Simulation summary

With r2SCAN meta-GGA, we obtain for Cd4SnSe5 (I4/mmm) (+1.5% uniaxial strain along [110]) a cell length a of 4.096 Å, a unit-cell edge length c of 28.59 Å, a theoretical density of 6.670 g/cm^3, a mean nearest-neighbor separation of 2.821 Å, a minimum first-shell coordination distance d_min of Cd of 2.804 Å and a longest Cd–X distance (X = first-shell neighbor) of 2.930 Å. Calculations on ordered Si1.5Ge0.5C (Cmc21, orthorhombic) (uniaxial [100] strain of +1%) with r2SCAN meta-GGA yield a calculated lowest direct bandgap of 1.811 eV. Calculations on Pb3SnZn2Rh8Fe2 (I4/mmm, tetragonal) (uniaxial [001] strain of -1.6%) with HSE12s (remark: doubtful: the cells may be in different spin or electronic states, so their differences needn't come from the stated change) yield a net spin moment of 0.5 μB per atom. Calculations on Ni2PtCoMn2 (P4mm, tetragonal) with DFT (PBEsol) yield a calculated band-gap energy of 0.0 eV. Calculations on Al2YLaO6 (Imm2, orthorhombic) with WC yield a calculated band-gap energy of 4.0 eV. With r²SCAN+D3(BJ), we obtain for Sb2STe2 (C2/m, monoclinic) a Sb-site bond distance averaged over the first neighbor shell of 2.665 Å. With DFT (PBEsol), we obtain for ZrAl2BaO6 (R32, rhombohedral) an electron effective mass m* of 1.45 mₑ. Calculations on CSi5 (C222, orthorhombic) with HSE06 hybrid DFT yield a calculated lowest direct bandgap of 0.427 eV.